[HISS] low-density amorphous InGaZnO4 (4.75 g/cm³) with one O atom replaced by F, at an O site originally bonded to Ga at 1.83 Å, Zn at 2.00 Å, In at 2.06 Å, Fermi level at the conduction band minimum, against ½F2 and ½O2 (remark: a learned potential made the glass; not checked against measurements; one site in one model): formation energy of the defect in the +1 charge state = 0.09 eV